DFT results

With a collision-limit estimate on r²SCAN-D4//PBE0-D3(BJ), we obtain for the gas-phase reaction W(O)Me4 → W(O)Me3 + Me (remark: not checked against measurements) a log10 of an upper bound on the high-pressure rate constant in s⁻¹ at 200 °C of -0.4, a log10 of an upper bound on the high-pressure rate constant in s⁻¹ at 300 °C of 2.9 and a log10 of an upper bound on the high-pressure rate constant in s⁻¹ at 400 °C of 5.3. With transition-state theory on HSE06-D3(BJ)//r²SCAN+rVV10 with a ωB97M-V cluster correction, we obtain for the etch step (*O)3SiF + HCl(g) → (*O)2SiClF + *OH (HCl breaking the Si-O back bond) on α-cristobalite SiO₂(101) surface with 4.9 NH₂ groups per nm² (1.63 nm² slab model) (remark: r2SCAN+rVV10 missed its lab check on barriers; a proton is already shared or passed in the adsorbed state; the surface is metastable, as it has a lower form) a log10 of the forward rate constant (s⁻¹) at 25 °C, starting from the adsorbed reactant of -16.3, a log10 of the forward rate constant (s⁻¹) at 250 °C, starting from the adsorbed reactant of -3.8 and a log10 of the forward rate constant (s⁻¹) at 600 °C, starting from the adsorbed reactant of 2.9. Calculations on an O atom (of a hydroxyl; neighbours Zn at 2.14 Å (which has 5 O), In at 2.18 Å (5 O), In at 2.36 Å (6 O), In at 2.50 Å (6 O); H at 0.978 Å; 0.98 Å from the defect) at interstitial H (charge +1; as a hydroxyl; nearest metals In at 2.3 Å, In at 2.5 Å, In at 2.6 Å, Zn at 2.7 Å and In at 2.8 Å) in a-InGaZnO (In:Ga:Zn = 3:2:1) (smeared by 1 eV, energy axis anchored to the peak position measured for ZnO) with LAK with a full core hole on r²SCAN geometries (remark: such values missed their lab check; a learned potential made the glass) yield an oxygen K-edge photoabsorption onset (defined by σ reaching 0.25 Mb) of 533.56 eV, a centroid energy of the O K-edge absorption spectrum between 528 and 548 eV of 539.52 eV, a 1st peak energy in O K-XANES (of 3 peaks) of 537.9 eV, a hν at the 2nd of 3 O K-edge absorption maxima of 541.1 eV and an energy of the 3rd of 3 peaks in the O K-edge XAS spectrum of 546.2 eV. With HSE06, we obtain for Ga at the Si site near the SiO₂-on-Al₀.₂₅Ga₀.₇₅N polar-face interfaces (2.3 Å inside a-SiO₂, from interface 1, the metal face (0001) of Al₀.₂₅Ga₀.₇₅N against SiO₂, at a 4-fold O-coordinated site) (remark: one site in one model; a metastable level; includes a wider rearrangement of the stack; involves a charge at which the stack's own anions bond to each other; not converged with the cell's size; this method missed its lab check; includes rebonding) a ΔQ (+1/0) of 16.8 amu^½ Å. Calculations on Ru diffusion along the coincidence interface of Cu(111) with two sheets of graphene (supercell with 12:13 surface unit cells, rotation angle 16.1°, in-plane strains in graphene of -1.5% and -1.5%) with RPBE+D4 (remark: the same calculation in r2SCAN missed its lab check; an idealized interface; its electronic state is unsure; its dispersion energy is unsure) yield a solute segregation energy from the preferred site in bulk copper (negative for binding) of 0.12 eV. Calculations on F-43m BP with [Te_P] = 1.3×10²¹ cm⁻³ (3.12% of P sites) (periodic charge-neutral doping, pristine r2SCAN lattice constants, SOC not included) with LAK on r²SCAN geometries (remark: the same calculation in HSE06 missed its lab check) yield a rigid-band conductivity effective mass of the pure host at the same free-electron density of 0.416 m0 and an unscreened intraband plasma energy ħω_p of the dopant-free host with the Fermi level rigidly shifted to the same electron density of 2.11 eV. With RPBE//rev-vdW-DF2, we obtain for SiCl₄/acac-covered CoSi₂(111) (Si-terminated, 3.4 acac/nm²) (1.49 nm² cell, acac: acetylacetonate) (remark: the same calculation in rev-vdW-DF2 missed its lab check on clean surfaces; the surface itself rearranges; the layer rearranges into a lower form than its reference; the layer has a lower arrangement that the search missed; the clean surface's cell may differ in width) a ΔΔE_ads vs. clean surface (positive = weaker binding) of -0.04 eV. Calculations on La_Hf–W_Hf in baddeleyite-type HfO₂ (most stable geometry for each charge state) with HSE06 (remark: not checked against measurements) yield a relaxation volume ΔV_rel of the -1 charge state, Fermi energy at the valence band edge of 11.9 Å3 and a relaxation volume (charge state -1, electron reservoir at the CBM) of 11.8 Å3. With HSE06 on r²SCAN geometries, we obtain for an extra Mo atom in hydrogenated amorphous silicon carbonitride (SiCN:H) with 21% H (charge +4, Fermi level at mid-gap, mean over cells' lowest sites) (remark: not checked against measurements; the glass is a bond-switching model; the guest binds to a flaw of the glass in some cells; the glass settled further in some cells) a solution energy relative to a free Mo atom of 1.40 eV. Calculations on Pd on Ir's site at the 1/2⟨110⟩ edge dislocation in Ir in Fm-3m (Burgers vector 1/2⟨110⟩, line along ⟨112⟩, glide plane (111), one defect per 9.4 Å of line) with PBEsol yield a Pd nearest-neighbour distance at the dislocation core of 2.64 angstrom, a q_Löwdin(Pd) at the dislocation core of 0.20 e, a distance from the dislocation core center to the most stable site of 3.5 angstrom and an excess Voronoi volume of its most stable site in the clean dislocation core of 8.3 %. Calculations on the aqueous cleavage of the Si-N bond of SiCl(OH)2-NHSiH3 (a cluster model of nitride with leftover Cl) by OH⁻ with N(CH3)4⁺ (associative mechanism, 3 additional explicit waters, preformed etchant complex at 1 mol/L) with r²SCAN-D4/SMD//B3LYP-D4 (remark: this method missed its lab check) yield a Gibbs energy change ΔG for forming the prereaction complex from the separated reactants at 25 °C of -35.7 kJ/mol, a Gibbs free energy of the first transition state (Si-O bond formation and H transfer) relative to the separated reactants at 25 °C of 25.3 kJ/mol, a ΔG for forming the first intermediate, an adduct, from the separate reactants at 25 °C of -26.8 kJ/mol, a ΔG‡(TS2, H transfer) measured from the separated reactants at 25 °C of 28.1 kJ/mol, a ΔG(separated reactants → adduct Int2) at 25 °C of 2.3 kJ/mol and a Gibbs energy ΔG of the Si–N bond-breaking transition state TS3 at 25 °C referenced to infinitely separated reactants of 5.1 kJ/mol. With r²SCAN+rVV10, we obtain for the removal of one surface atom as AlI(g) on initially clean Al(100) after adsorption of 9.4 I atoms per nm² (A = 1.27 nm² per surface cell) (remark: not checked against measurements; a rebuilt layer, which a real surface needn't reach; an upper bound) an E_removal (easiest site found, any ligands from the surface) of 2.32 eV. With PBEsol ΔSCF on HSE06 geometries, we obtain for a Hf atom (bonded to 6 O at 1.90 to 2.24 Å and 1 H at 1.94 Å; bonded to the added H; 1.6 Å into the monoclinic HfO2 from the interface) at interstitial H (charge -1; 0.4 Å into the monoclinic HfO2 from the interface) in a stack of monoclinic HfO₂(001) film on an amorphous SiO₂ substrate (remark: atoms' shifts narrowly missed their lab check; one small model of the interface; the frozen core made Hf's shifts 21% too large in test molecules) a Hf 4f core-level shift relative to the mean binding energy inside the defect-free monoclinic HfO₂ of -1.03 eV, an initial-state binding-energy shift ΔE_init of Hf 4f w.r.t. the interior average of pristine monoclinic-phase HfO₂ of -1.09 eV and a final-state term of ΔEB(Hf 4f) relative to the mean EB inside defect-free monoclinic HfO₂ of 0.06 eV. With r²SCAN, we obtain for a Ga atom (bonded to 4 O; 3.06 Å from the defect) at interstitial H (charge -1; as H on metal; nearest metals Ga at 1.7 Å, Ga at 1.8 Å, Zn at 2.7 Å, Zn at 3.0 Å and Ga at 3.1 Å) in a-Ga-Zn-O (cation ratio Ga:Zn = 2:1) (remark: such values missed their lab check; a learned potential made the glass; usually not the lowest form at this charge) a quadrupole interaction constant C_Q of the ⁷¹Ga nucleus of 6.7 MHz and an EFG asymmetry parameter η of 0.53. With PBEsol ΔSCF on r²SCAN geometries, we obtain for N on O's site next to a vacancy of O in rhombohedral LaAlO3 in R-3c (charge +3, atom: O with 1 N at 1.64 Å, 1 Al at 1.84 Å and 3 La at 2.43 to 3.23 Å, 1.6 Å from the defect) (remark: such values missed their lab check) a ΔBE(O 1s) vs. defect-free bulk of 2.16 eV. Calculations on rutile TiO2 with 1 Y for Ti and 1 Cl for O in 16 formula units (lowest arrangement found, stress-free, space group Cm, the ideal rutile cell's axes a ≤ b) with LDA (remark: not checked against measurements; the rutile cell can't hold a distortion that may lower it; the cell is polar, so this may be a frozen ferroelectric's response; its symmetry isn't settled; undoped rutile TiO2 comes out much too soft; includes local shifts around the defects) yield a polarization P from ionic displacements and formal charges of 20.6 μC/cm2. Calculations on the decomposition of adsorbed Ru(hfac)(CO)₂ to adsorbed Ru(CO)₂ and adsorbed hexafluoroacetylacetonate on Ru(0001) (hfac: hexafluoroacetylacetonate) with harmonic transition-state theory on r²SCAN+rVV10//rev-vdW-DF2 (remark: the same calculation in rev-vdW-DF2 missed its lab check on barriers; a ligand is bound by another atom than usual; the saddle has no imaginary mode on a rigid slab; the barrier may be too low, as DFT didn't follow the whole path) yield a log₁₀(k_−1/s⁻¹), reverse step, per site with θ = 1 for each reacting adsorbate, T = 300 °C of 7.1. Calculations on an O atom (bonded to 2 In and 1 Ga; 3.94 Å from the defect) at an O vacancy (charge +2; the missing O was bonded to 4 In; nearest metals In at 2.2 Å, In at 2.4 Å, In at 2.7 Å, In at 2.8 Å and In at 3.5 Å) in a-InGaZnO (In:Ga:Zn = 10:1:1) with HSE06 on r²SCAN geometries (remark: such values missed their lab check; a learned potential made the glass) yield a ¹⁷O QCC (C_Q) of 5.61 MHz. With LAK on r²SCAN geometries, we obtain for F-43m 3C-SiC with 1.56% Zn occupancy of the C site (7.6×10²⁰ cm⁻³) (periodic charge-neutral doping, pristine r2SCAN lattice constants, SOC not included) (remark: not checked against measurements) a computed mean energy of the lowest minority-spin Zn p level in the gap (above the valence band edge) of 2.02 eV, a computed bottom of the lowest minority-spin Zn p level in the gap (above the valence band edge) of 1.77 eV, a computed top of the lowest minority-spin Zn p level in the gap (above the valence band edge) of 2.31 eV, a filling of the lowest minority-spin Zn p level in the gap of 51 % and a share on Zn of the lowest minority-spin Zn p level in the gap of 28 %. With HISS, we obtain for Ge on Si's site next to Mg on Si's site in 4H-SiC in P63mc (on the hexagonal site of Si and the quasi-cubic site of Si, net spin 1 μB at charge -1 and 0 μB at charge -2) (remark: the pair isn't bound at some charges; such values missed their lab check) a classical (Franck-Condon) emission energy for radiative electron capture at charge -1 of 1.70 eV, an E_opt (vertical), electron photoionization to the conduction band from charge -2 of 2.63 eV, a vertical transition energy for radiative hole capture, initial charge state -2 of 1.05 eV and a vertical photoionization energy for hole emission from charge state -1 of 1.98 eV. Calculations on an In atom (with a share of the trapped electrons; neighbours O at 2.14, 2.19, 2.23, 2.27 and 2.44 Å; nearest metal Ga at 3.14 Å; 2.06 Å from the defect) at an O vacancy (charge 0; the missing O was bonded to 2 In and 2 Ga; nearest metals Ga at 1.6 Å, In at 2.1 Å, Ga at 2.2 Å, In at 2.4 Å and Ga at 3.4 Å) in a-In-Ga-O (cation ratio In:Ga = 2:1) with r²SCAN (remark: such values missed their lab check, which had only other elements; a learned potential made the glass; the structure isn't a minimum in HSE06; the sign means little, as η is near 1) yield a ¹¹⁵In quadrupole coupling C_Q (eQV_zz/h) of 115 MHz and an EFG asymmetry parameter η of 1. With r²SCAN, we obtain for an In atom (bonded to 5 O; 3.20 Å from the defect) at interstitial H (charge -1; as H on metal; nearest metals In at 1.8 Å, In at 2.0 Å, Zn at 2.4 Å, Zn at 2.7 Å and In at 3.2 Å) in a-InGaZnO (In:Ga:Zn = 2:1:2) (remark: such values missed their lab check, which had only other elements; a learned potential made the glass; usually not the lowest form at this charge) a ¹¹⁵In quadrupole coupling C_Q (eQV_zz/h) of -115 MHz and an EFG asymmetry parameter η of 0.14. Calculations on monoclinic (P21/c) ZrO2 with Mg on 6.25% of the cation sites and W on 6.25% of the cation sites (stress-free, one quasi-random Zr28Mg2W2O64 cell) with r²SCAN+rVV10 yield an average AIM (Bader) charge of Mg of 1.77 e, an average AIM (Bader) charge of Zr of 2.68 e, an average AIM (Bader) charge of W of 3.14 e and an average AIM (Bader) charge of O of -1.33 e. With LAK on r²SCAN geometries, we obtain for an O atom (bonded to 2 In, 1 Ga and 1 Zn; 3.94 Å from the defect) at an O vacancy with one H 4.4 Å away (charge +1; as H on metal; the missing O was bonded to 2 Ga and 1 Zn; the metals nearest to the vacant site are Ga at 1.8 Å, Ga at 2.0 Å, Zn at 2.7 Å, Zn at 2.9 Å and Zn at 3.2 Å) in amorphous InGaZnO₄ generated with a cooling rate of 3 K/ps (remark: such values missed their lab check; a learned potential made the glass; the sign means little, as η is near 1) a ¹⁷O QCC (C_Q) of -2.27 MHz. Calculations on O_N–O_N in h-BN (at the measured lattice, charge -1, spin 1/2, about C1 symmetry, nucleus: B with 1 O at 1.40 Å and 2 N at 1.46 to 1.50 Å, 2.14 Å from the atom with the most spin) with PBEsol on HSE06 geometries yield an a_iso(¹¹B) of 5.60 MHz, a dipolar hyperfine coupling T of ¹¹B (A∥ = a_iso + 2T) of 7.10 MHz, an e²qQ/h for ¹¹B of 3.00 MHz and a net unpaired spin inside the atomic Voronoi polyhedron of 0.108 electrons. Calculations on Na+Al co-substituted rocksalt ZnO (cation-site fractions: 25% Na, 25% Al) (stress-free, Zn₂₄Na₁₂Al₁₂O₄₈ SQS supercell, one configuration) with LDA (remark: not checked against measurements) yield an a-axis length of 4.208 angstrom. With r²SCAN molecular dynamics, we obtain for the recoil ejection of H from the surface of H-terminated Si(110) (one H per surface Si) after addition of 2.4 HCl per nm² (PKA: outermost H with 1 H–Si bond to the surface, direction: outward normal, cell: 1.25 nm², temperature: 0 K) (remark: this method missed its lab check on differences between elements' cohesive energies) a minimum recoil energy for ejection of 3.93 eV and a minimum recoil energy for ejection over the removal energy at frozen geometry of 1.05. With r²SCAN, we obtain for Ce_Ga in CuAu-I GaAlAs₂ (chemically ordered alloy) a nearest-neighbor Ce-As distance (charge state +1) of 2.72 angstrom, a Ce displacement from the ideal lattice site, charge state +1 of 0.96 angstrom, a nearest-neighbor Ce-As distance (charge state 0) of 2.81 angstrom and a Ce displacement from the ideal lattice site, charge state 0 of 0.17 angstrom. With RPBE-D3//r²SCAN+rVV10, we obtain for SiH₃(NiPr₂) on unpassivated GaN(101̄0) (1.01 intact molecules per nm²) (remark: not checked against measurements; at best metastable, as a reacted form is lower in r2SCAN+rVV10) an energy of adsorption, negative when adsorption is favorable of -1.08 eV. Calculations on an O atom (bonded to 2 In and 1 Ga; 3.43 Å from the defect) at an O vacancy (charge 0; the missing O was bonded to 3 In; nearest metals In at 1.6 Å, In at 1.8 Å, In at 2.3 Å, Ga at 3.6 Å and In at 3.8 Å) in amorphous In-Ga oxide (In:Ga = 3:1) with r²SCAN (remark: such values missed their lab check; a learned potential made the glass; the sign means little, as η is near 1) yield a ¹⁷O QCC (C_Q) of -3.88 MHz and an EFG asymmetry parameter η of 0.94. With r²SCAN on r²SCAN+rVV10 geometries, we obtain for a Si atom (in SiH3; bonded to 3 H, and to O of the surface) of the adsorbed product of the step O-H* + SiH3(NiPr2) → O-SiH3* + HNiPr2 on bixbyite (Ia-3) Y₂O₃ with a hydroxylated (111) face carrying bridging OH at an areal density of 3.1 nm⁻² (surface coverage 0.52 nm⁻²) (remark: the product may have lower forms) a ground-state partial charge on Si from Bader analysis of 2.78 e, a QTAIM charge of Si in the presence of the core hole, including the hole's charge of 2.20 e and an adsorbate's uptake of Bader electrons in response to core ionisation (overstates the charge transfer) of 0.34. Calculations on an O atom (bonded to 2 In and 2 Zn; to 2 In, 1 Ga and 2 Zn without the defect; 2.66 Å from the defect) at an O vacancy (charge +2; the missing O was bonded to 2 In and 2 Zn; nearest metals Zn at 2.2 Å, In at 2.5 Å, Zn at 2.6 Å, In at 2.7 Å and Zn at 3.6 Å) in amorphous In-Ga-Zn oxide (In:Ga:Zn = 3:1:1) with r²SCAN (remark: such values missed their lab check; a learned potential made the glass) yield a ¹⁷O QCC (C_Q) of -1.67 MHz and an EFG asymmetry parameter η of 0.70.